DFT results

- InSn2GeTe4 in P2/m: r²SCAN+rVV10 ρλ product along the least favorable axis 28.0 ×10⁻¹⁶ Ω m²
- BaNiSi2 in R-3m: r2SCAN ρλ product along the least favorable axis 32.0 ×10⁻¹⁶ Ω m²
- CeFeGe3 in I4mm: r2SCAN ρλ product along the least favorable axis 31.3 ×10⁻¹⁶ Ω m², spin polarization of the current 63 %
- Y5Mg4Al4 in I4/m: r2SCAN ρλ product along the least favorable axis 32.1 ×10⁻¹⁶ Ω m²